| Crystal | Functional | Remark | Energy of the doublet relative to the quartet [kJ/mol] |
|---|---|---|---|
| gaseous Rh(OH)2F4 | PW6B95-D3(BJ)//ωB97X-D3(BJ) | the doublet is spin-contaminated, so the true gap may be twice this | 18.5 |